DFT results

Calculations on the gas-phase reaction Hf(N(CH3)2)4 + Si(OH)(NH2)3 → Hf(OSi(NH2)3)(N(CH3)2)3 + HN(CH3)2 (second reactant: a molecular model of a silanol on nitride; surface modeled: silicon nitride) with r2SCAN-D4//ωB97X-D3(BJ) (remark: not checked against measurements; the new group bends back onto the metal, which a surface may not allow) yield a reaction enthalpy at 298 K of -92.8 kJ/mol.
With transition-state theory on PBEsol with r2SCAN+rVV10's prefactor, we obtain for a lone Co adatom at a square-microfaceted A step on Al(111) (remark: the same calculation in r2SCAN+rVV10 missed its lab check on barriers; the adatom is metastable, as it's lower once it enters or rearranges the surface; the prefactor is assumed, and may be tenfold off) a rate per path of descending the step by exchange (25 °C) of 1.4e+08 s⁻¹, a rate per path of descending the step by exchange (100 °C) of 1e+09 s⁻¹, a rate per path of descending the step by exchange (250 °C) of 1.1e+10 s⁻¹ and a rate per path of descending the step by exchange (400 °C) of 3.9e+10 s⁻¹.
Calculations on the band of the bend of OH bonded to two Al (the highest in wavenumber of 6 such; one mode per cell) on amorphous Al$_2$O$_3$ with 7.2 OH/nm² (cell area 1.1 nm²) with rev-vdW-DF2 (remark: not checked against measurements; one small patch, and a learned potential made the glass) yield an infrared intensity (per cell, field normal to the surface) of 33 km/mol.
Calculations on the reaction COH* → CO* + H* on N/Ti-terminated TiN(100) with RPBE//rev-vdW-DF2 (remark: not checked against measurements) yield a reaction energy (each species adsorbed separately) of -1.05 eV.